Simulation summary

PBEsol gives the band of the rock of GeH3 bonded to Sn (2 modes per cell) at the reacting site after the step Ge2H6(g) → GeH3* + GeH3* (at the two atoms of one dimer (bare Si and bare Sn)) on Si(001)-2×1 with adsorbed H on all spectator sites (2.4 nm² per periodic cell) (remark: the product may have lower forms) a mean harmonic wavenumber weighted by IR intensity of 417 cm⁻¹.